Calculations on the point defect V(N)^× (next to 2 Al and 2 Ga) in Al2 Ga1 N3 in No. 119 (54-atom supercell) with r2SCAN yield an average outward relaxation of the first-neighbor shell around the defect of -0.039 Å and a largest host-atom relaxation distance of 0.098 Å.

With r2SCAN, we obtain for the point defect Ta(Ti)^× in C3 Ta2 Ti1 in No. 47 (48-atom supercell) an average outward relaxation of the first-neighbor shell around the defect of 0.013 Å and a largest host-atom relaxation distance of 0.021 Å.